DFT results

compound	space group	case	functional	remark	result
triclinic GaInZnSe3S	P1, No. 1	-	r²SCAN+rVV10	-	rms displacement at 298 K (Ga, a) 0.113 Å; rms displacement at 298 K (Ga, b) 0.112 Å; rms displacement at 298 K (Ga, c) 0.102 Å; rms displacement at 298 K (Se, a) 0.106 Å; rms displacement at 298 K (Se, b) 0.105 Å; rms displacement at 298 K (Se, c) 0.105 Å
BaSrZn2	Pmc21	-	DFT-r2SCAN	-	states at the Fermi level per eV per atom of its element (Ba 5d) 0.60; states at the Fermi level per eV per atom of its element (Sr 4d) 0.39; states at the Fermi level per eV per atom of its element (Zn 3d) 0.003
bixbyite In2O3	Ia-3, No. 206	arsenic interstitial	r²SCAN with HSE06 band edges	-	transition level above valence band (+3/+2) 2.37 eV; transition level below conduction band (+3/+2) 0.23 eV; transition level above valence band (+2/+1) 2.50 eV; transition level below conduction band (+2/+1) 0.10 eV
tetragonal RhNi15Ge4	P4/mmm, No. 123	-	r²SCAN + SOC	-	orbital moments (spins along c, Rh) 0.069 μB; orbital moments (spins along a, Rh) 0.091 μB
hexagonal Co4LaB	P6/mmm, No. 191	-	DFT-r2SCAN	-	electrons per atom (filled shells, La 5d) 2.5; band centre from the Fermi level (filled shells, La 5d) -2.97 eV; electrons per atom (filled shells, La 4f) 0.3; band centre from the Fermi level (filled shells, La 4f) -1.90 eV; electrons per atom (filled shells, Co 3d) 7.8; band centre from the Fermi level (filled shells, Co 3d) -2.30 eV
Ni7Cu4Zn	P-1	-	r²SCAN + SOC	-	magnetic anisotropy constant 0.12 MJ/m³; magnetic anisotropy energy 0.014 meV per magnetic atom; magnetic anisotropy field 1.0 T; magnetic hardness parameter 1.31; bound on the energy product 18 kJ/m³
SiO2–MoY interface	-	-	DFT-r2SCAN	a learned potential made the glass; the effective work function missed its lab check	unrelaxed work of separation 2.523 J/m²
cubic Mo2Ca3Si3O12	Ia-3d, No. 230	at 300 K	r²SCAN+U	-	lattice thermal conductivity 6.1 W/(m K); isotopically pure lattice thermal conductivity 6.2 W/(m K); lattice thermal conductivity in 100 nm grains 4.4 W/(m K); lattice thermal diffusivity 2.5 mm²/s; isochoric heat capacity 2.49 MJ/(m³ K); heat capacity weighted anharmonic linewidth percent of frequency 1.1
hexagonal Sn3PdIr2Y3	P-62m, No. 189	-	DFT-r2SCAN	-	field gradient Vzz (Ir) 43.0 ×10²¹ V/m²; field gradient's asymmetry (Ir) 0.00; quadrupole coupling size (Ir) 848 MHz; highest NQR line (Ir) 424 MHz
rhombohedral AuAgRh2Mg4	R-3m, No. 166	Au-197 Moessbauer spectrometry	DFT-r2SCAN	-	quadrupole splitting (Au) 0.01 mm/s
monoclinic Np2KCs2O7	P2_1, No. 4	-	DFT-r2SCAN	-	nearest neighbours (Np–O) 1.91 Å; nearest neighbours (K–O) 2.99 Å; nearest neighbours (Cs–O) 3.09 Å
Al0.9Si0.1O1.33N0.15 deposited on 4H-SiC	-	-	DFT-r2SCAN	a learned potential made the glass	insulator density 2.936 g/cm³; insulator's optical permittivity 2.798
monoclinic GaSr2GeN	P2_1/m, No. 11	gadolinium-on-strontium substitution, site 2e at 0.2 0.25 0.97, in the growth that favours it most	r²SCAN with HSE06 band edges	further charges may be stable	formation energy with Fermi level at valence band top (charge +1) 0.40 eV; formation energy with Fermi level at valence band top (charge 0) 0.87 eV
tetragonal AuMn2Ti3	P4/mmm, No. 123	-	DFT-r2SCAN	-	Neel temperature 1370 K; mean field temperature 1760 K; Curie Weiss temperature 1630 K; magnon bandwidth 487 meV
tetragonal IrFe2W	P4/mmm, No. 123	-	DFT-r2SCAN	-	field gradient Vzz (Ir) 11.0 ×10²¹ V/m²; field gradient's asymmetry (Ir) 0.00
rhombohedral TlKO2	R-3m, No. 166	antisite thallium on the potassium sublattice, in the growth that favours it most	r²SCAN with HSE06 band edges	further charges may be stable	formation energy with Fermi level at valence band top (charge 0) 0.15 eV
trigonal MoW2Te4Se2	P3m1, No. 156	holes in the valence band	HSE06 + SOC	-	highest power factor over relaxation time (with a coefficient of at least 100 microvolt per K, 900 K) 5.6 ×10¹⁰ W/(m K² s)
tetragonal Ga4Cr2Sc	I4/mmm, No. 139	-	DFT-r2SCAN	With all its spins parallel, the crystal lies 169 meV per spin above this order in r2SCAN, which is far less than in the model. So its spins don't follow the model, and none of these values can be relied on	Neel temperature 989 K; slowest magnon speed 73 km/s
orthorhombic Zn2AuCa	Cmcm, No. 63	Au-197 Moessbauer spectrometry	DFT-r2SCAN	-	quadrupole splitting (Au) -1.58 mm/s; field gradient Vzz (Au) -14.6 ×10²¹ V/m²; field gradient's asymmetry (Au) 0.34
tetragonal ZnIr2Zr	P4/mmm, No. 123	Ir-193 Moessbauer spectrometry	DFT-r2SCAN	-	quadrupole splitting (Ir) -3.25 mm/s; field gradient Vzz (Ir) -21.1 ×10²¹ V/m²; field gradient's asymmetry (Ir) 0.00
pyrochlore Ir2Nd2O7	-	-	DFT-r2SCAN	-	energy above hull 0.0 meV/atom; states at Fermi level 0.20 per eV per atom; unenhanced Sommerfeld coefficient 5.2 mJ/(mol K²); net moment without 4f moments 0.00 μB per formula unit; formation energy with spin-orbit coupling -2.208 eV/atom
orthorhombic Ti2Sr2O5	Pbam, No. 55	-	DFT-HSE06	-	sizes of the largest moments within atomic spheres (Ti) 0.63 μB
orthorhombic CaN6	Fddd, No. 70	at 300 K	DFT-r2SCAN	-	frequency below which heat is carried (50%) 91 cm-1
pyrochlore Ni2Hg2SF6	-	-	r²SCAN+U	-	field gradient Vzz (Hg) -55.0 ×10²¹ V/m²; field gradient's asymmetry (Hg) 0.00; quadrupole coupling size (Hg) 514 MHz; highest NQR line (Hg) 257 MHz; field gradient's asymmetry (Ni) 0.49
Ga2Te2S	Cc	-	r²SCAN+rVV10	-	rms displacement at 298 K (Ga, a) 0.116 Å; rms displacement at 298 K (Ga, b) 0.111 Å; rms displacement at 298 K (Ga, c) 0.112 Å; rms displacement at 298 K (Te, a) 0.111 Å; rms displacement at 298 K (Te, b) 0.107 Å; rms displacement at 298 K (Te, c) 0.103 Å
SrCa3Hf4O12	Pm	-	DFT-r2SCAN	-	electron polaron mass 1.7 m_e
tetragonal GaIrNiV	I-4m2, No. 119	Ir-193 Moessbauer spectrometry	DFT-r2SCAN	-	quadrupole splitting (Ir) -0.51 mm/s; field gradient Vzz (Ir) -3.34 ×10²¹ V/m²; field gradient's asymmetry (Ir) 0.00
tetragonal OsCoKP2	I-4m2, No. 119	-	DFT-r2SCAN	-	quadrupole coupling size (Co) 4.67 MHz; highest NQR line (Co) 1.00 MHz; field gradient Vzz (Os) 18.8 ×10²¹ V/m²; field gradient's asymmetry (Os) 0.00; quadrupole coupling size (Os) 390 MHz; highest NQR line (Os) 195 MHz
monoclinic CuIr2Fe	C2/m, No. 12	-	r²SCAN + SOC	-	orbital moments (spins along b, Ir) 0.015 μB; orbital moments (spins along [1 0 0.69], Ir) 0.008 μB
Ag2CdGeS4	Pmn21	Cr on Ge's site	DD-RSH-CAM	-	transition level above valence band (0/-1) 0.90 eV; transition level below conduction band (0/-1) 1.37 eV
orthorhombic Pt5Fe2Mn	Cmmm, No. 65	-	r²SCAN + SOC	-	magnetic anisotropy constant 4.56 MJ/m³; magnetic anisotropy energy 1.1 meV per magnetic atom
amorphous Sb35Ge28Te37	-	-	r²SCAN with HSE06's shift	a learned potential made the glass; this method failed a lab check: Tauc gap, between like materials	calculated Tauc gap 0.321 eV